Calculated properties

[G0W0@ωB97X-D3(BJ)//ωB97X-D3(BJ)] gaseous GeMe3(NC4H8), name: trimethyl(pyrrolidino)germane: ionisation energy of occupied level 13, counted from the highest, degenerate levels grouped = 18.9 eV, ionisation energy of occupied level 14, counted from the highest, degenerate levels grouped = 19.1 eV
[HSE06] β-Si₃N₄, Mg incorporated on the Si sublattice neighboring Si on the N site, at the N site with 3 Si neighbors (average distance 1.74 Å), spin moment 1 μB in the +2 charge state and 0 μB in the +1 charge state, with the +1 charge state in a metastable structure (remark: it has rearranged away from the named sites; a lower electronic state was found; such barriers missed their lab check, and real ones can be far lower): classical hole capture barrier at charge +1 from the configuration coordinate diagram = 1.55 eV, Marcus barrier for hole capture in charge state +1 = 1.27 eV